DFT results

Compound & Space group & Theory & Formation energy [eV/atom] \\
\hline
Sr3PtIn3Sn2 & P-62m & GGA-PBEsol & -0.64 \\
Cd5HgS3Se3 & Cm & GGA-PBEsol & -0.52 \\